## monoclinic TlRbBi$_2$S$_4$ in C2
HSE results
density: 5.337 g/cm³
mean distance to the nearest neighbour: 2.726 Å
lattice constant a: 9.048 Å
lattice constant b: 9.419 Å
lattice constant c: 7.191 Å
β of the conventional cell: 121.9 °